When La4YSi2O12 (Cm) is calculated with DFT (PBEsol) (remark: doubtful: the cell and its end members may not have kept one structure), the energy of mixing from Y5Si2O12 and La5Si2O12 in the C2/m structure is 3.148 meV/atom.
When La3Y2Si2O12 (C2/m) is calculated with WC (remark: doubtful: it includes the strain energy of another functional's geometry), the energy of mixing from Y5Si2O12 and La5Si2O12 in the C2/m structure is 2.920 meV/atom.